{"formula": "GaAlN2(11-20) surface", "sg": "No. 156", "case": "7.9 Å thick film", "xc": "SevenNet-l3i5 (machine-learned potential)", "surface energy per unit area [J/m^2]": 1.9}
{"formula": "TiSe(001) surface", "sg": "No. 62", "case": "12.3 Å thick film", "xc": "DFT-PBEsol", "surface energy per unit area [J/m^2]": 1.3}
{"formula": "Fe2PtPd(100) surface", "sg": "No. 139", "case": "7.6 Å thick film", "xc": "DFT-PBEsol", "surface energy per unit area [J/m^2]": 2.3}
{"formula": "Nb2CN(100) surface", "sg": "No. 44", "case": "9.0 Å thick film", "xc": "PET-OMat-S (machine-learned potential)", "surface energy per unit area [J/m^2]": 2.7}